glassy InGaZnO4, O atom (bonded to 1 In, 1 Ga and 1 Zn; 2.63 Å from the defect) at interstitial H (charge -1; as H on metal; nearest metals Ga at 1.8 Å, In at 2.0 Å, Zn at 2.3 Å, Ga at 2.9 Å and In at 3.2 Å) by DFT (r2SCAN) (remark: such values missed their lab check; a learned potential made the glass; usually not the lowest form at this charge; includes a lasting rearrangement of the glass) -> ¹⁷O QCC (C_Q) 5.33 MHz, η (EFG) 0.35